DFT results

[r2SCAN meta-GGA] Zr6Pb2O in P4/mnc: ratio of the second-largest to the largest principal plasma energy = 1, solar-weighted absorptance of a planar surface = 43 %, daylight transmittance at a film thickness of 200 nm = 0.00 %, −Re(ε)/Im(ε) at a wavelength of 555 nm = 0.00, 555 nm reflectivity = 48 %, polarization-dependent reflectance difference (555 nm) = 3 points
[r²SCAN+rVV10] InMgBr3 in P63/mmc: magnetic moment = 0.00 μB per atom
[r2SCAN meta-GGA] Fe13Re3 in Amm2: bulk modulus = 218 GPa
[strained cells' stresses (r²SCAN)] CaCuSF in P4/nmm, temperature: 300, bands: hse06, carriers: electrons, doping: 19: longitudinal elastic constant supplied to AMSET = 136 GPa
[HSE06 hybrid DFT] BeCd3Se4 in I-42m: calculated minimum direct band gap = 2.07 eV
[strained cells' stresses (r²SCAN+rVV10)] BiBa3BO3 in P63/mmc: longitudinal elastic constant supplied to AMSET = 87 GPa
[r2SCAN meta-GGA] La4SnSe3 in I4/mmm: formation energy = -1.95 eV per atom
[r²SCANh, of the electrons alone, at long wavelengths] tristrontium tungstate in P21/c: linear birefringence = 0.025, refractive index = 1.938